Computed values

Calculations on ZrVN₂ (space group P4/mmm, No. 123) with DFT-LDA (remark: doubtful: it includes the strain energy of another functional's geometry) yield a mixing energy relative to ZrN and VN in the Fm3̄m structure of 193.8 meV/atom.